Simulation summary

crystal, symmetry, case, functional, result
ordered Cd₀.₄Zn₀.₆Se, I-4m2, "light: lamp, lifetime: 1, gap: HSE06, bands: semilocal", "a photovoltaic cell's simulation (drift-diffusion, with HSE06's gap and AMSET on r2SCAN's bands)", cell efficiency under the lamp 30.7 %; open-circuit voltage under the lamp 0.88 V; short-circuit current per watt under the lamp 442 mA/W; fill factor under the lamp 78 %
Mg₂PdO₄ (magnesium palladium oxide), Imma, -, "a photovoltaic cell's simulation (drift-diffusion, with HSE06's gap and AMSET on r2SCAN's bands)", cell efficiency under the lamp 0.3 %; fill factor under the lamp 73 %; short-circuit current per watt under the lamp 4 mA/W; open-circuit voltage under the lamp 1.16 V
Cd₂BeO₃ (cadmium beryllium oxide), Cmc2₁, -, "a photovoltaic cell's simulation (drift-diffusion, with HSE06's gap and AMSET on r2SCAN's bands)", cell efficiency under the lamp 5.4 %; fill factor under the lamp 80 %; short-circuit current per watt under the lamp 61 mA/W; open-circuit voltage under the lamp 1.12 V
In₇P₅S₃, R3m, "light: lamp, lifetime: 1, gap: HSE06, bands: semilocal", "a photovoltaic cell's simulation (drift-diffusion, with HSE06's gap and AMSET on r2SCAN's bands)", cell efficiency under the lamp 21.4 %; open-circuit voltage under the lamp 0.62 V; short-circuit current per watt under the lamp 470 mA/W; fill factor under the lamp 74 %
ordered Hg₀.₂Zn₀.₈Se, I-4, "light: lamp, lifetime: 1, gap: HSE06, bands: semilocal", "a photovoltaic cell's simulation (drift-diffusion, with HSE06's gap and AMSET on r2SCAN's bands)", cell efficiency under the lamp 30.8 %; open-circuit voltage under the lamp 0.84 V; short-circuit current per watt under the lamp 469 mA/W; fill factor under the lamp 78 %
Zn₃HgSe₃S, Cm, "light: lamp, lifetime: 1, gap: HSE06, bands: semilocal", "a photovoltaic cell's simulation (drift-diffusion, with HSE06's gap and AMSET on r2SCAN's bands)", cell efficiency under the lamp 30.1 %; open-circuit voltage under the lamp 0.85 V; short-circuit current per watt under the lamp 453 mA/W; fill factor under the lamp 78 %
TaOI₂Br, Cm, "light: lamp, lifetime: 1, gap: HSE06, bands: semilocal", "a photovoltaic cell's simulation (drift-diffusion, with HSE06's gap and AMSET on r2SCAN's bands)", cell efficiency under the lamp 8 %; open-circuit voltage under the lamp 0.80 V; short-circuit current per watt under the lamp 135 mA/W; fill factor under the lamp 75 %
Mg2HgCdTe4, Pmn21, -, "a photovoltaic cell's simulation (drift-diffusion, with HSE06's gap and AMSET on r2SCAN's bands)", cell efficiency under the lamp 28.3 %; fill factor under the lamp 77 %; short-circuit current per watt under the lamp 465 mA/W; open-circuit voltage under the lamp 0.79 V
Zn3TeSe2, I-4m2, "light: lamp, lifetime: 1, gap: HSE06, bands: semilocal", "a photovoltaic cell's simulation (drift-diffusion, with HSE06's gap and AMSET on r2SCAN's bands)", cell efficiency under the lamp 23.9 %; open-circuit voltage under the lamp 0.99 V; short-circuit current per watt under the lamp 305 mA/W; fill factor under the lamp 79 %
In12P10S3, Cmc21, -, "a photovoltaic cell's simulation (drift-diffusion, with HSE06's gap and AMSET on r2SCAN's bands)", cell efficiency under the lamp 27.4 %; fill factor under the lamp 77 %; short-circuit current per watt under the lamp 471 mA/W; open-circuit voltage under the lamp 0.76 V
LiGaSn2P4, I-4, "light: lamp, lifetime: 1, gap: HSE06, bands: semilocal", "a photovoltaic cell's simulation (drift-diffusion, with HSE06's gap and AMSET on r2SCAN's bands)", cell efficiency under the lamp 25.3 %; open-circuit voltage under the lamp 0.71 V; short-circuit current per watt under the lamp 467 mA/W; fill factor under the lamp 76 %
CdGaAlSnP4, I-4, "light: lamp, lifetime: 1, gap: HSE06, bands: semilocal", "a photovoltaic cell's simulation (drift-diffusion, with HSE06's gap and AMSET on r2SCAN's bands)", cell efficiency under the lamp 26.3 %; open-circuit voltage under the lamp 0.83 V; short-circuit current per watt under the lamp 407 mA/W; fill factor under the lamp 78 %